- intermetallic Ag<sub>2</sub>In, (001) film, film thickness ca. 12 Å, {0001} surface in the underlying hexagonal setting, Ga substitution at the outermost In positions: HSE06 calculated band gap 0.0 eV